formula, symmetry, system, theory, calculated surface band gap [eV]
scheelite-type lutetium vanadate(0 0 1), -, "top layer 2 O, then LuV", r2SCAN meta-GGA, 2.94
MnSc2S4(1 1 1), Fd-3m, "top layer a half-occupied layer of Sc, then Mn and 3 S", r2SCAN meta-GGA, 1.09